DFT results

amorphous multicomponent oxide with In, Ga and Zn cations in a mole ratio of 5:1:6, H atom (neighbours Ga at 1.83 Å (which has 4 O), In at 1.87 Å (4 O), Zn at 2.03 Å (4 O); nearest O at 2.40 and 2.62 Å) at an O vacancy holding one H (charge +1; as H on metal; the missing O was bonded to 1 In, 1 Ga and 2 Zn; nearest metals Ga at 1.8 Å, Zn at 2.0 Å, In at 2.1 Å, Zn at 2.7 Å and Zn at 3.0 Å) | LAK on r2SCAN geometries (remark: such values missed their lab check, which had only other elements; a learned potential made the glass) | ²H quadrupole coupling constant C_Q: 0.052 MHz | electric field gradient asymmetry parameter: 0.53
amorphous In-Ga-Zn oxide (In:Ga:Zn = 4:1:1), H atom (neighbours In at 1.75 Å (which has 5 O), In at 2.05 Å (6 O); nearest O at 2.25 and 2.54 Å) at interstitial H (charge -1; as H on metal; nearest metals In at 1.7 Å, In at 2.1 Å, In at 3.1 Å, Ga at 3.2 Å and Ga at 3.4 Å) | HSE06 on r2SCAN geometries (remark: such values missed their lab check, which had only other elements; a learned potential made the glass; usually not the lowest form at this charge) | ²H quadrupole coupling constant C_Q: 0.075 MHz | electric field gradient asymmetry parameter: 0.16